With HSE06, we obtain for the Ti_Hf–Y_Hf center in ZrHfO4 (Pc, No. 7) (polar orthorhombic phase, Hf and Zr in alternate (001) planes, charge 0, spin 1/2, about C1 symmetry, nucleus: Ti with 7 O at 1.87 to 2.35 Å, part of the defect, 2.14 Å from the atom with the most spin) (remark: transition-metal guests' couplings missed their lab check; a lower, rearranged state exists; much of the isotropic part may be the PAW potential's error; the orbital term is left out, and may be large) a ⁴⁷Ti isotropic hyperfine coupling constant of 3.41 MHz.
Calculations on a Ni_Ti center in anatase TiO2 (I41/amd, No. 141) (charge +1, spin 1/2, about Cs symmetry, nucleus: Ti with 6 O at 1.81 to 2.17 Å, 2.17 Å from the atom with the most spin) with HSE06 (remark: hardly checked against measurements for such a metal; a lower, rearranged state exists) yield a ⁴⁷Ti isotropic hyperfine coupling constant of 2.24 MHz and a dipolar hyperfine constant T for ⁴⁷Ti (A∥ = a_iso + 2T) of 0.15 MHz.
With PBEsol on HSE06 geometries, we obtain for S on N's site next to Ti on Al's site in wurtzite AlN (P63mc) (charge +1, spin 1/2, about Cs symmetry, nucleus: Ti with 4 N at 1.91 to 2.38 Å and 1 S at 2.36 Å, part of the defect and with the most spin) (remark: transition-metal guests' couplings missed their lab check; much of the isotropic part may be the PAW potential's error; the orbital term is left out, and may be large) a ⁴⁷Ti isotropic hyperfine coupling constant of 27.7 MHz.
Calculations on the C_Si–Ti_Si center in beta-Si3N4 (charge -1, spin 1/2, about Cs symmetry, nucleus: Ti with 5 N at 1.93 to 2.42 Å, part of the defect and with the most spin) with HSE06 (remark: transition-metal guests' couplings missed their lab check; much of the isotropic part may be the PAW potential's error; the orbital term is left out, and may be large) yield a ⁴⁷Ti isotropic hyperfine coupling constant of 38.3 MHz.
With DD-PBE0 on HSE06 geometries, we obtain for a Co_Ti center in antiferrodistortive TiSrO3 (charge -1, spin 2, about C1 symmetry, nucleus: Ti with 6 O at 1.87 to 2.04 Å, 3.88 Å from the atom with the most spin) (remark: hardly checked against measurements for such a metal; the ground state is unsure; some of the distortion may be the host's own) a ⁴⁷Ti isotropic hyperfine coupling constant of -1.67 MHz and a dipolar hyperfine constant T for ⁴⁷Ti (A∥ = a_iso + 2T) of -0.30 MHz.
With HSE06, we obtain for the Ti_Mg–V_Mg center in MgO (charge +2, spin 1, about C2v symmetry, nucleus: Ti with 6 O at 1.88 to 2.10 Å, part of the defect, 4.58 Å from the atom with the most spin) (remark: transition-metal guests' couplings missed their lab check; HSE06, which gave the structure, may spread the hole too far) a ⁴⁷Ti isotropic hyperfine coupling constant of -0.05 MHz and a dipolar hyperfine constant T for ⁴⁷Ti (A∥ = a_iso + 2T) of -0.03 MHz.
Calculations on the Ba_Hf–Ti_Hf center in monoclinic HfO2 (P21/c, No. 14) (charge -1, spin 1/2, about C1 symmetry, nucleus: Ti with 6 O at 1.85 to 2.18 Å, part of the defect, 2.97 Å from the atom with the most spin) with PBEsol on HSE06 geometries (remark: transition-metal guests' couplings missed their lab check; this charge is never the stable one) yield a ⁴⁷Ti isotropic hyperfine coupling constant of 2.53 MHz and a dipolar hyperfine constant T for ⁴⁷Ti (A∥ = a_iso + 2T) of 0.42 MHz.